Simulation summary

According to r2SCAN+rVV10//rev-vdW-DF2, SiF4 adsorbed on the Si-terminated NbSi2(10-12) surface (remark: the same calculation in rev-vdW-DF2 missed its lab check) has an adsorption energy (negative values indicate binding) of -0.26 eV and a reaction energy to form it from the gases HF, SiH4 and H2 of -5.80 eV.

At the LDA on r2SCAN+rVV10 geometries level, the 180° domain boundary on (21-30) in wurtzite GaN (IDB*-type boundary kinked every 2½ cells, advancing by displacement of its kinks, biaxially strained by -2% in the plane normal to the polar axis) (remark: not checked against measurements) shows an areal energy density of the domain wall of 448 mJ/m² and an Ea for one-step motion of the whole domain wall, per unit area of 253.7 mJ/m².

According to PBE0-D3(BJ), the gas-phase reaction LaCl3(SMe2) → LaCl3 + Me2S has a La-S bond length to the leaving ligand in the reactant of 2.961 Å, an overall Wiberg-Mayer bond order between the leaving ligand and the rest of the complex of 0.47, a relaxed force constant of the breaking bond of 55 N/m, a Bader charge of the leaving ligand in the reactant of 0.11 e and a bond snapping energy (electronic, unrelaxed fragments) of 114 kJ/mol.

According to r2SCAN+rVV10, one N2 molecule in phosphorus-doped oxide (PSG) with 1 P per 8 Si (Si32P4O74 cell) (static geometry at the minimum-energy site of one simulation cell, centre 2.73 Å from the closest atom of the guest-free glass, closest contact N···O = 2.74 Å) (remark: the glass is a bond-switching model) has a largest harmonic wavenumber of the guest species with the host immobilized of 2500 cm⁻¹, a rigid-host harmonic frequency ω of guest mode 2 (in descending order of frequency) of 180 cm⁻¹, a 3rd highest harmonic frequency of the guest (host atoms fixed) of 160 cm⁻¹, a harmonic vibrational frequency of the guest's 4th highest mode with the glass atoms frozen of 120 cm⁻¹, a harmonic vibrational frequency of the guest's 5th highest mode with the glass atoms frozen of 80 cm⁻¹ and a harmonic vibrational frequency of the guest's 6th highest mode with the glass atoms frozen of 50 cm⁻¹.

At the B2GP-PLYP-D3(BJ)//ωB97X-D3(BJ) level, electron-impact ion-pair formation from gas-phase GaCl2(OCH2CF3) giving rearranged GaCl(OCH2CF3)⁺ and Cl⁻ (remark: not checked against measurements) shows a thermochemical onset at 0 K of 8.24 eV.

At the PBE0-D3(BJ)//ωB97X-D3(BJ) level, the gas-phase dissociative electron attachment e⁻ + PH2(iPr) → PH2⁻ + iPr (remark: not checked against measurements) shows a thermochemical onset at 0 K of 1.56 eV.

At the ωB97M-V//ωB97X-D3(BJ) level, the gas-phase dissociation Si(CH2Ph)(OMe)3 → Si(OMe)3 + CH2Ph (remark: not checked against measurements) shows a bond dissociation energy D_0 of 3.74 eV.

At the HSE06 on r2SCAN geometries level, an In atom (neighbours O at 2.15, 2.18, 2.19 and 2.42 Å; H at 1.80 Å; nearest metal In at 3.19 Å; 1.8 Å from the defect) at an O vacancy holding two H (charge +2; as one H on metal and a hydroxyl; the missing O was bonded to 4 In; nearest metals In at 2.0 Å, In at 2.3 Å, In at 2.4 Å, In at 3.0 Å and In at 3.7 Å) in a-In2O3 (remark: such values missed their lab check, which had only other elements; a learned potential made the glass) shows a ¹¹⁵In quadrupolar coupling constant C_Q of -355 MHz and an EFG tensor asymmetry of 0.51.

According to HSE06 on r2SCAN geometries, an O atom (bonded to 3 Ga; 2.80 Å from the defect) at an O vacancy (charge +2; the missing O was bonded to 3 Ga; nearest metals Ga at 2.0 Å, Ga at 2.2 Å, Ga at 2.3 Å, Ga at 3.2 Å and Ga at 3.9 Å) in a-In-Ga-O (cation ratio In:Ga = 1:5) (remark: such values missed their lab check; a learned potential made the glass) has a C_Q(¹⁷O) of 5.63 MHz.

According to transition-state theory on r2SCAN+rVV10, the reaction Ru(EtCp)2 → C14H17Ru* + H* (by C-H scission; Ru(EtCp)2 = bis(ethylcyclopentadienyl)ruthenium) at a full inhibitor layer of hexanethiol (bound by HexSH → C6H13S* + ½ H2; 6.1 per nm²), less one molecule per cell, on bare Cu(111) (1.48 nm² cell, gas at 10 Pa) (remark: not checked against measurements; a higher saddle may lie on the way; an unconfirmed saddle; the inhibitors move aside, over an unknown barrier; with estimated vibrations) has an Arrhenius activation energy Ea with the adsorbed state as initial state, T = 250 °C of 2.63 eV, a log10 of the first-order pre-exponential factor for reaction of the adsorbed species in s⁻¹ at 250 °C of 13.9, a log10 of the surface reaction rate constant relative to the adsorbed state, k in s⁻¹, T = 250 °C of -11.5, a base-10 logarithm of the reverse rate coefficient in s⁻¹ at 250 °C of 10.5 and a log10 of the reaction probability per surface collision at 250 °C of -24.4.

According to HSE06 on r2SCAN geometries, an In atom (neighbours O at 2.05, 2.09, 2.13, 2.16 and 2.26 Å; nearest metal Ga at 3.25 Å; 4.47 Å from the defect) at an O vacancy (charge +1; the missing O was bonded to 2 In and 1 Ga; nearest metals Ga at 1.9 Å, In at 1.9 Å, In at 2.5 Å, Zn at 3.2 Å and In at 3.5 Å) in reduced-density amorphous InGaZnO4 (ρ = 5.53 g cm⁻³) (remark: a learned potential made the glass; this form is never the stable one in HSE06) has a s-orbital spin population in the atom's PAW sphere of 0.003 electrons, a p component of the local spin magnetization in the PAW sphere of 0.003 electrons and a local d spin magnetization in the PAW sphere of 0.001 electrons.

At the ωB97X-D3(BJ) level, gaseous NiOBr⁺ (triplet, rearranged, cation of: bromooxonickel) shows a Ni–O distance of 1.790 Å, a Ni–Br distance of 3.104 Å and a bromine–nickel–oxygen angle of 28 deg.

According to transition-state theory on r2SCAN+rVV10, the reaction Si-O + H2 → Si-H + H-O of one molecule with one Si-O bond in fluorinated silicate glass (SiOF) containing 7 at.% F (Si36F8O68 cell) (scission of a representative 1.62 Å bond, with 4 O around the attacked silicon and 2 Si subtending 142° at the leaving oxygen) (remark: not checked against measurements; the glass is a bond-switching model; no tunnelling or back reaction) has a log₁₀(k0/s⁻¹) at 25 °C, with the zero-point term absorbed into the prefactor k0 of 8.5, a base-10 logarithm of the unimolecular rate constant in s⁻¹ for reaction of the pre-reactive complex at 400 °C of -11.9, a base-10 logarithm of the per-bond reaction rate in s⁻¹ under equilibrium with the gas phase (p = 1 bar, T = 400 °C) of -13.5, a log₁₀(k0/s⁻¹) at 400 °C, with the zero-point term absorbed into the prefactor k0 of 8.6, a base-10 logarithm of the unimolecular rate constant in s⁻¹ for reaction of the pre-reactive complex at 900 °C of -3.3 and a base-10 logarithm of the per-bond reaction rate in s⁻¹ under equilibrium with the gas phase (p = 1 bar, T = 900 °C) of -5.0.

According to DD-PBE0 on HSE06 geometries, the O self-interstitial in o-HfO2 (#29) (charge +1, spin 1/2, about C1 symmetry, nucleus: Hf with 8 O at 2.04 to 2.30 Å, 2.19 Å from the atom with the most spin) (remark: this charge is never the stable one; the electron may be partly the host's own) has an integrated spin magnetization in the atom's Voronoi volume of -0.007 electrons.

According to HSE06-D3//r2SCAN+rVV10, HCl adsorbed on fluorinated MgO(111), with 13.1 bridging F per nm² (coverage 1.09 × 10¹⁴ cm⁻², molecular state) (remark: not checked against measurements) has an E_ads (negative for stable adsorption) of -0.19 eV.

According to rev-vdW-DF2//r2SCAN+rVV10, MoCl5 adsorbed on a full inhibitor layer of N,N-dimethylaniline (bound by PhNMe2 → C8H10N* + ½ H2; 2.0 per nm²) on bare molybdenum(110) (1.54 nm² surface unit cell) (remark: not checked against measurements) has a molecular adsorption energy (negative if bound) of -2.36 eV.